Formula	Symmetry	System	Method	Remark	Result
alpha-aluminum(III) oxide	R-3c, rhombohedral	Ge atom occupying an Al lattice site next to a Mg atom occupying an Al lattice site (Ge_{Al}–Mg_{Al}), minimum-energy configuration at every charge state	HSE	the supercell may bias an open shell's anisotropy; not checked against measurements	∂E^f/∂ε_biax, (001) plane, tensile ε > 0, q = +1, EF = VBM -88 meV/%; minimum ∂E_form/∂ε over orientations, uniaxial tension along [100] with lateral relaxation, charge state +1, Fermi level at Ev -46 meV/%; maximum strain derivative of the defect formation energy over orientations, uniaxial tension along [100], charge state +1, Fermi level at the VBM -3 meV/%
cubic iridium (Ir)	Fm-3m, cubic	(210)-oriented surface, 15.5 Å thick slab, relaxed (1×1) surface, cleaved between atomic layers 0.86 Å apart, Ir atom 1.48 Å below the topmost atom	r²SCAN	-	outward relaxation relative to the bulk-terminated position 0.06 Å; in-plane displacement from the bulk position 0.03 Å; q_Bader 0.02 e; minimum Ir-Ir distance 2.583 Å
pristine Mo(110)	-	band of the Si-Cl stretch of Cl bonded to Si (mixed with the Mo-Si stretch of Si bonded to three Cl and Mo; one mode per cell) at the reacting site after the step SiCl4 → SiCl3* + Cl*, lateral cell size 1.1 nm²	r2SCAN+rVV10	not checked against measurements; the product may have lower forms	out-of-plane IR intensity per cell 82 km/mol
slab model of the orthorhombic Pca21 ZrO2 (111) surface (free-standing, 6 cation layers)	-	polar axis c, with 1 × (OH⁻ added on the positive face and H⁺ added on the negative face), doped with 1 Si for Zr per 46 Å² cell, dopants in the outermost cation layer at the polarization's negative face	r2SCAN+rVV10	not checked against measurements; includes a lasting rearrangement of the host	average change in bond vectors upon doping, cation layer 1 counted from the polarization-positive face 0.01 Å; average change in bond vectors upon doping, cation layer 2 counted from the polarization-positive face 0.00 Å; average change in bond vectors upon doping, cation layer 3 counted from the polarization-positive face 0.01 Å; average change in bond vectors upon doping, cation layer 4 counted from the polarization-positive face 0.03 Å; average change in bond vectors upon doping, cation layer 5 counted from the polarization-positive face 0.08 Å; average change in bond vectors upon doping, cation layer 6 counted from the polarization-positive face 0.50 Å
bare (10-10)-oriented GaN surface	-	ordered monolayer of the carboxylic acid C12H24O3 (R-COOH → RCOO* + H*, R = 11-hydroxyundecyl, H* on a surface anion), grafting density 4.06 molecules/nm², 2 per simulation cell	BEEF-vdW on rev-vdW-DF2 geometries	not checked against measurements	energy change per molecule on reaction of the gas with the uncoated surface (negative if energy is released) -3.56 eV
bare Ru(0001)	-	band of the antisymmetric Ru-O stretch of O bonded to three Ru (3 modes per cell) at the reacting site after the step RuO4 → RuO3* + O*, 1.0 nm² cell	r2SCAN+rVV10	such values missed their lab check in r2SCAN+rVV10; the product may have lower forms	intensity-weighted band centre (harmonic) 425 cm⁻¹
layered perovskite Sr5Ti4O13 (Ruddlesden-Popper type) with Hf occupying 1 of the Ti sites in every 2 formula units	-	C2 symmetry, relaxed to zero stress	r2SCAN+rVV10	not checked against measurements	greatest distance of any O atom from its ideal site 0.39 Å
amorphous In-Ga-Zn oxide (In:Ga:Zn = 2:1:2)	-	Ga atom (bonded to 4 O; 2.93 Å from the defect) at an O vacancy holding two H (charge +2; as one H on metal and a hydroxyl; the missing O was bonded to 1 In, 1 Ga and 1 Zn; nearest metals Ga at 1.7 Å, In at 2.3 Å, Zn at 2.4 Å, In at 3.3 Å and Zn at 3.4 Å)	r²SCAN	such values missed their lab check; a learned potential made the glass; the sign means little, as η is near 1	⁷¹Ga QCC (C_Q) 12.2 MHz; asymmetry parameter η of the electric field gradient tensor 0.90
α-cristobalite SiO2(101) surface with 4.9 single silanol groups per nm²	-	band of the bend of OH bonded to Si (the lower in wavenumber of 2 such; 2 modes per cell) at the reacting site before the step O-Ru(C5H5)* + HCOOH → O-Ru(O2CH)* + CpH (earlier: RuCp2 binds at O-H and loses Cp as CpH), lateral cell size 1.6 nm²	r2SCAN+rVV10	such values missed their lab check in r2SCAN+rVV10	intensity-weighted band centre (harmonic) 987 cm⁻¹; harmonic wavenumber ν̃ of the deuterated analogue (D instead of H) 766 cm⁻¹
tetragonal HfO2:S (P42/nmc), 6.25% anion-site substitution	-	Hf32O60S4 periodic cell, no epitaxial constraint, relaxed lattice	r²SCAN	not checked against measurements; the tetragonal cell is distorted, and is tetragonal only on average	pseudocubic short-axis length 5.151 Å; intermediate pseudocubic lattice constant 5.159 Å; maximum pseudocubic lattice parameter 5.308 Å
tetragonal zirconium(IV) oxide (ZrO2)	P4_2/nmc, tetragonal	Fe in an interstitial position (Fe_{i})	HSE	a lower state may be missing; less sure for a partly filled d or f shell; the host's gap may be too narrow; this method missed its lab check	(0/2−) level relative to the valence band maximum 5.36 eV; (0/2−) level's depth below the conduction band minimum 0.34 eV
amorphous In-Ga oxide (In:Ga = 1:5)	-	O atom (bonded to 3 Ga; 3.36 Å from the defect) at an O vacancy (charge 0; the missing O was bonded to 3 Ga; nearest metals Ga at 1.5 Å, Ga at 1.6 Å, Ga at 2.3 Å, In at 3.5 Å and Ga at 3.7 Å)	LAK on r2SCAN geometries	such values missed their lab check; a learned potential made the glass	NQCC C_Q for ¹⁷O 5.66 MHz
hafnon (hafnium(IV) silicate)	-	B atom occupying a Si lattice site next to a F atom occupying an O lattice site (B_{Si}–F_{O}), charge +1, spin 1/2, about Cs symmetry, nucleus: O with 1 B at 1.35 Å and 2 Hf at 2.19 to 2.31 Å, 2.41 Å from the atom with the most spin, mean of 2 alike	PBEsol on HSE06 geometries	-	isotropic ¹⁷O HFCC -3.14 MHz; ¹⁷O dipolar hyperfine coupling T (A∥ = a_iso + 2T) -15.4 MHz; electric quadrupole interaction constant eQV_zz/h of O-17 -2.38 MHz; spin-up minus spin-down electron count in the atom's Voronoi cell 0.096 electrons
monoclinic hafnium(IV) oxide	P2_1/c, monoclinic	Lu atom occupying a Hf lattice site next to a Nb atom occupying a Hf lattice site (Lu_{Hf}–Nb_{Hf}), charge +1, spin 1/2, about C1 symmetry, nucleus: Hf with 7 O at 2.03 to 2.29 Å, 2.14 Å from the atom with the most spin	HSE	the isotropic part lacks core polarization	isotropic component of the ¹⁷⁷Hf hyperfine tensor -18.1 MHz; ¹⁷⁷Hf anisotropic hyperfine parameter b (A∥ = a + 2b) -0.81 MHz
elemental silicon (Si)	-	Pt at a substitutional site next to Se at a substitutional site (Pt_{Si}–Se_{Si}), charge 0, spin 1, about C3v symmetry, nucleus: Si with 1 Pt at 2.32 Å and 3 Si at 2.34 to 2.36 Å, 2.32 Å from the atom with the most spin, mean of 3 alike	PBEsol on HSE06 geometries	the ground state is unsure; a mean over unlike nuclei or directions; not a gapped ground state in this method; sensitive to the k-mesh; rough, as it's sensitive to the k-mesh; the isotropic part lacks core polarization	isotropic ²⁹Si hyperfine parameter A_iso -18.7 MHz; anisotropic HF interaction constant b for ²⁹Si (defined by A∥ = a + 2b) -4.31 MHz
amorphous indium gallium oxide with an atomic In:Ga ratio of 1:2	-	O atom (bonded to 1 In and 2 Ga; 3.14 Å from the defect) at an O vacancy with one H 3.4 Å away (charge +1; as H on metal; the missing O was bonded to 1 In and 3 Ga; the metals nearest to the vacant site are Ga at 1.8 Å, Ga at 2.0 Å, Ga at 2.2 Å, In at 2.7 Å and Ga at 3.3 Å)	LAK on r2SCAN geometries	such values missed their lab check; a learned potential made the glass	NQCC C_Q for ¹⁷O 5.15 MHz
gaseous Si(nPr)(OMe)3	-	name: trimethoxy(propyl)silane	CCSD(T)//ωB97X-D3(BJ)	not checked against measurements	first vertical ionization energy 10.10 eV; adiabatic IE 9.01 eV
H atom in an interstitial position near the boundary between orthorhombic Hf0.5Zr0.5O2(100) and amorphous Al2O3	-	orthorhombic Hf0.5Zr0.5O2, 6.5 Å from interface 1, O CN = 1 at q = +1, Hf CN = 1 and Zr CN = 1 at q = -1	HSE	one site in one model; its depth differs with its charge	net spin magnetic moment in charge state -1 0.00 Bohr magnetons; shortest bond length of the H atom, to Hf, charge state -1 1.929 Å; partial charge of the hydrogen atom from intrinsic atomic orbitals, charge state -1 -0.23 e
oxidation of the Si–Ge bond in Si(OSiH3)2(GeH3)-GeH3 (a cluster model of SiGe beneath its native oxide) by HO2⁻ in aqueous solution	-	3 extra explicit H2O, [etchant] = 1 M, multistep oxidation pathway	ωB97M-V/SMD//B3LYP-D4	this method missed its lab check; rough, as its top isn't a saddle; ωB97M-V's barriers for Ge and SiGe are far above those from measured etch rates	gas-phase electronic contribution to ΔG‡ at 25 °C -50.5 kJ mol⁻¹; continuum solvation correction ΔΔG_solv to the free-energy barrier at 25 °C 23.1 kJ mol⁻¹; thermal enthalpy correction to ΔG‡ (excluding ZPE) at 25 °C -0.4 kJ mol⁻¹
cleavage of the SiF2-Si back bond (the Si-Si bond) by water with H3PO4 as helper on an edge of a ten-atom Si cluster capped with H, representing a Si(100) face, in aqueous solution	-	3 additional explicit waters, etchant concentration 1 mol/L, associative mechanism, alternative to the lowest-energy path located	r2SCAN-D4/SMD//B3LYP-D4	this method missed its lab check	overall free-energy barrier ΔG‡ (25 °C, largest climb from the reactants or any earlier minimum) 78.8 kJ mol⁻¹
amorphous In-Zn oxide (In:Zn = 1:5)	-	O atom (bonded to 1 In and 3 Zn; 3.97 Å from the defect) at an O vacancy holding one H (charge -1; as H on metal; the missing O was bonded to 2 In and 1 Zn; nearest metals In at 1.7 Å, Zn at 1.8 Å, In at 2.6 Å, Zn at 2.8 Å and In at 3.0 Å)	r²SCAN	such values missed their lab check; a learned potential made the glass; it may ionize in a larger cell; metals trap two of the electrons, and in HSE06 such forms are almost never as stable as charge +1	NQCC C_Q for ¹⁷O 2.48 MHz; asymmetry parameter η of the electric field gradient tensor 0.62
gaseous CH2=C=CH2	-	name: allene	binary-encounter-Bethe (BEB) theory on G0W0 levels//ωB97X-D3(BJ)	not checked against measurements	ionization rate constant Kiz for Maxwellian electrons at Te = 2 eV 2e-16 m³/s; ionization rate constant Kiz for Maxwellian electrons at Te = 3 eV 1.6e-15 m³/s; ionization rate constant Kiz for Maxwellian electrons at Te = 5 eV 1e-14 m³/s; ionization rate constant Kiz for Maxwellian electrons at Te = 10 eV 5.3e-14 m³/s
clean GaAs(001)-c(4×4)α	-	reaction GaCl3(g) → GaCl2* + Cl* (dissociative adsorption; GaCl2 goes to the As atom and Cl to the Ga atom) at the two atoms of one dimer (bare Ga and bare As), the dimer is the middle one of its block, 1.28 nm² cell	RPBE//r2SCAN+rVV10	r2SCAN+rVV10 missed its lab check on barriers	barrier height referenced to the adsorbed state 0.32 eV; saddle-point energy relative to the separated reactants -0.01 eV; activation energy of the reverse reaction 0.11 eV
bare W(110)	-	C atom (bonded to H, 2 C and Hf, and to W of the surface) of intact adsorbed HfCp(NMe2)3, coverage 0.88 per nm²	r2SCAN on r2SCAN+rVV10 geometries	partly dissociated, with a bond stretched by over 18%	ground-state q_Bader(C) -0.34 e; C Bader charge (core-hole state, incl. hole charge) -1.22 e; gain in QTAIM electron population of the adsorbate due to the core hole (exaggerates the charge transfer) 0.90